{"formula": "MgZnSe2", "sg": "R-3m", "case": "-2.4% biaxial strain in the (10-10) plane", "xc": "r²SCAN", "V/N [Å3/atom]": 19}
{"formula": "Ge7C", "sg": "Amm2", "case": "(001) plane strained biaxially by +1.6%", "xc": "PBEsol+D3(BJ)", "V/N [Å3/atom]": 20}
{"formula": "Rh-Au compound RhAu3", "sg": "Pm-3m", "xc": "MS2", "V/N [Å3/atom]": 16}
{"formula": "barium lanthanum oxide Ba3LaO4", "sg": "C2/m", "xc": "r²SCAN", "V/N [Å3/atom]": 20}
{"formula": "Sr2F2ClBr", "sg": "P4mm", "xc": "r²SCAN", "V/N [Å3/atom]": 21}
{"formula": "W2C", "sg": "I4/mcm", "xc": "PET-OMat-S (machine-learned potential)", "V/N [Å3/atom]": 12}
{"formula": "CuGa5Te8", "sg": "P-42m", "xc": "GGA-PBEsol", "V/N [Å3/atom]": 29}
{"formula": "Mg-Au-Zn compound MgAuZn", "sg": "Imma", "xc": "optB86b-vdW", "V/N [Å3/atom]": 17}